Computed values

At the r2SCAN+rVV10 level, monoclinic Cs2CdSiSe4 (space group C2/c, #15) shows a bulk modulus B of 24 GPa. According to r2SCAN+U, monoclinic Mg4FeO5 (space group P21/m, #11) has a bulk modulus B of 139 GPa. In experiments on Mg0.8Fe0.2O (alloy, rock-salt, Fm-3m), the bulk modulus is 158 GPa (300 K, isothermal, second-order Birch-Murnaghan fit, X-ray diffraction). According to r2SCAN, trigonal Sr5Nb4O15 (space group P321, #150) has a bulk modulus B of 132 GPa. According to r2SCAN+rVV10, tetragonal LuMgPt2Bi2 (space group P-4m2, #115) has a bulk modulus B of 99 GPa. According to r2SCAN, Lu3Au3Sb4 (space group I-43d) has a bulk modulus B of 90 GPa. At the r2SCAN level, tetragonal LiCrSb4O8 (space group P-4b2, #117) shows a bulk modulus B of 58 GPa. At the r2SCAN level, orthorhombic V2S5 (vanadium(V) sulfide) (space group Fdd2, #43) shows a bulk modulus B of 7 GPa. At the r2SCAN level, La2GaGe2 (space group C2/m) shows a bulk modulus B of 66 GPa. According to r2SCAN, tetragonal Mg2AuIn (space group P4/mmm, #123) has a bulk modulus B of 60 GPa. At the r2SCAN level, Heusler Co2TiSn shows a bulk modulus B of 172 GPa. At the r2SCAN+rVV10 level, Ba2Ge4Te3Se7 (space group F-43m) shows a bulk modulus B of 29 GPa. According to r2SCAN+rVV10, tetragonal Sr4PtBi2 (space group I-42d, #122) has a bulk modulus B of 35 GPa. According to r2SCAN+rVV10, monoclinic GaIrSe3 (space group C2/m, #12) has a bulk modulus B of 88 GPa. At the r2SCAN level, rhombohedral RhH3 (space group R-3c, #167) shows a bulk modulus B of 83 GPa. According to r2SCAN, cubic TiTa3V2C (space group Fd-3m, #227) has a bulk modulus B of 187 GPa. According to r2SCAN+rVV10, Nd2ScInO6 (space group P31m) has a bulk modulus B of 154 GPa. At the r2SCAN level, rhombohedral Ti4Nb4C5N3 (space group R-3m, #166) shows a bulk modulus B of 296 GPa. According to r2SCAN, tetragonal Fe2NiPd (space group P4/mmm, #123) has a bulk modulus B of 186 GPa. According to r2SCAN, Hf2BeB (space group Amm2) has a bulk modulus B of 157 GPa. At the r2SCAN+rVV10 level, tetragonal Na2PdH2 (space group I4/mmm, #139) shows a bulk modulus B of 32 GPa. According to r2SCAN, orthorhombic Si2C5 (space group Pna21, #33) has a bulk modulus B of 54 GPa. At the r2SCAN+rVV10 level, NaLi2Ba3Ag2Po2Te6 (space group Cmm2) shows a bulk modulus B of 35 GPa. At the r2SCAN level, L12 Pt3Ga shows a bulk modulus B of 241 GPa. At the r2SCAN+rVV10 level, orthorhombic ordered K0.5Na0.5AlBiSb3 (space group Pmn21, #31) shows a bulk modulus B of 26 GPa. According to r2SCAN, orthorhombic NiCrO4 (nickel(II) chromate) (space group Cmcm, #63) has a bulk modulus B of 88 GPa. At the r2SCAN+U level, monoclinic FeRh15O24 (space group Pc, #7) shows a bulk modulus B of 259 GPa. At the r2SCAN level, tetragonal Cu3Zn2Ga (space group P4/mmm, #123) shows a bulk modulus B of 131 GPa. According to r2SCAN, triclinic Al2Si2O7 (space group P-1, #2) has a bulk modulus B of 154 GPa. According to r2SCAN+D4, rhombohedral Bi2Ir2Te3 (space group R-3m, #166) has a bulk modulus B of 44 GPa. At the r2SCAN level, Mg2Hf(CN2)N2 (space group P-3m1) shows a bulk modulus B of 160 GPa. According to r2SCAN, orthorhombic La2BiSbO4Se2 (space group Amm2, #38) has a bulk modulus B of 81 GPa. According to r2SCAN, Ag6MoSiO8 (space group I41/amd) has a bulk modulus B of 78 GPa.